{"formula": "Nb16AgAu", "sg": "C2/m", "xc": "HSE06 hybrid DFT", "remark": "doubtful: it includes the strain energy of another functional's geometry", "energy of formation [eV per atom]": 0.00}
{"formula": "AuPdNiGa", "sg": "Pmmm", "xc": "DFT-LDA", "volume [Å³ per atom]": 13.6}
{"formula": "BaHfSb2O8", "sg": "P-3m1", "xc": "LMBJ", "remark": "doubtful", "hole mass (harmonic mean over directions) [m_e]": 3.550}
{"formula": "Sn3ZnS4", "sg": "Pm-3m", "xc": "PET-OMat-S (machine-learned potential)", "remark": "without LO-TO splitting", "top optical phonon [cm⁻¹]": 126}
{"formula": "SnSi5CGe5", "sg": "P3m1", "xc": "HSE06 hybrid DFT", "calculated band gap [eV]": 0.00}
{"formula": "Cr4FeAl5", "sg": "P4/mmm", "xc": "MACE-MPA-0 (machine-learned potential)", "elastic constant C44 [GPa]": 107.5, "Poisson's ratio (Hill average)": 0.267, "longitudinal speed of sound in a polycrystal [km/s]": 6.254, "transverse speed of sound in a polycrystal [km/s]": 3.528, "elastic Debye temperature [K]": 489.1}
{"formula": "FePdNi", "sg": "C2/m", "xc": "r2SCAN meta-GGA", "bulk modulus [GPa]": 187}
{"formula": "MgHg2Zn3Te6", "sg": "P3m1", "case": "under biaxial strain of -1.2% in the (10-10) plane", "xc": "HSE06 hybrid DFT", "calculated band gap [eV]": 1.15}